| compound | symmetry | theory | calculated band gap [eV] |
|---|---|---|---|
| Sr2MgTeO6 | I4/m | hybrid DFT (HSE06) | 4.72 |